Calculated properties

Task: estimate the r2SCAN result for Fe11MoSm [Imm2, No. 44].
Answer: average volume per atom 13.5 A^3/atom